First-principles data

| Crystal | Case | Method | Remark | Unfolded-band spectral weight at k_F [%] | P contribution to the band at the Fermi level [%] | Replaced-atom character of the undoped band at the Fermi surface [%] |
|---|---|---|---|---|---|---|
| phosphorus-doped 2H-WSe2 (P63/mmc) at a doping level of 3.2×10²⁰ atoms/cm³ (1% Se-site substitution) | layered bulk, neutral dopants in a periodic supercell, undoped r2SCAN+rVV10 lattice parameters, without SOC | r2SCAN on r2SCAN+rVV10 geometries | not checked against measurements | 67 | 6.9 | 0.3 |